First-principles data

compound  symmetry  functional  square-wire resistivity ρ (w = 8 nm, T = 300 K) [μΩ cm]
tetragonal Al5CoTi  P4/mmm, No. 123  PBEsol  23.2
Heusler InAg2Li  -  PBEsol  18.8
tetragonal Be3Pd4  I4/mmm, No. 139  PBEsol  19.2
trigonal Cu2YLiP2  P-3m1, No. 164  PBEsol  92.6
ThRh3B  Pm-3m  PBEsol  95.2
hexagonal In2Sr  P63/mmc, No. 194  PBEsol  76.2
tetragonal PbCdYb2  P4/mmm, No. 123  PBEsol  20.3
trigonal Al2SrSiP  P3m1, No. 156  PBEsol  35.4
rhombohedral Pt2Sr3Ba  R3m, No. 160  PBEsol  70.1
tetragonal Al5PdSc  P4/mmm, No. 123  PBEsol  22.5
tetragonal Pt4PaY  I4mm, No. 107  PBEsol  20.7
cubic Zn2MgY  Fm-3m, No. 225  PBEsol  23.9